{"formula": "tetragonal ZnNi3Y2Ge4", "sg": "P-4m2, #115", "case": "In incorporated on the Zn sublattice, on 1 of 4 sublattice sites", "xc": "r2SCAN+SOC", "density of states N(E) averaged over approximately EF ± 0.4 eV [states/eV per atom]": 0.372}
{"formula": "ZrNi2Cu", "sg": "I4/mmm", "case": "neutral Zr vacancy, 32-atom cell", "xc": "DFT (r2SCAN)", "density of states N(E) averaged over approximately EF ± 0.4 eV [states/eV per atom]": 0.478}